Simulation summary

| formula | method | trap depth of the first electron [eV] | E_relax for the first trapped electron [eV] | E_binding [eV] |
|---|---|---|---|---|
| vacant triply coordinated oxygen site next to one La and one Sr atom in HfO2 with Δμ(O) set to −2 eV | r²SCAN (Freysoldt) | 0.803 | 0.818 | 3.19 |